{"formula": "wurtzite aluminum nitride", "sg": "P6_3mc", "case": "As(Al) center, charge -3, spin 1/2, about C1 symmetry, nucleus: N with 4 Al at 1.81 to 2.04 Å, 2.42 Å from the atom with the most spin", "xc": "HSE", "remark": "this charge is never the stable one", "¹⁴N HFC principal value Aii (lowest in magnitude) [MHz]": 3.21, "nitrogen-14 hyperfine interaction tensor eigenvalue with the middle absolute value [MHz]": 3.62, "¹⁴N HFC tensor principal value of greatest magnitude [MHz]": 9.90, "core spin-polarisation contribution to the ¹⁴N Fermi contact term [MHz]": -1.67}
{"formula": "β-silicon nitride", "sg": "P6_3/m", "case": "Ta(i) center, charge +2, spin 3/2, about S6 symmetry, nucleus: N with 3 Si at 1.70 to 1.74 Å, 4.47 Å from the atom with the most spin, mean of 6 alike", "xc": "HSE", "¹⁴N HFC principal value Aii (lowest in magnitude) [MHz]": 0.46, "nitrogen-14 hyperfine interaction tensor eigenvalue with the middle absolute value [MHz]": 0.47, "¹⁴N HFC tensor principal value of greatest magnitude [MHz]": 0.82, "core spin-polarisation contribution to the ¹⁴N Fermi contact term [MHz]": -0.05}